First-principles data

r²SCAN predicts that Mg at the Σ11 (113)[1-10] symmetric tilt grain boundary in bcc Mo (substituting on the most open Mo site, one solute atom per 0.99 nm²) (remark: this method missed its lab check) has a dopant or impurity segregation energy, bulk Mo substitutional site as zero (negative if trapped) of -1.16 eV.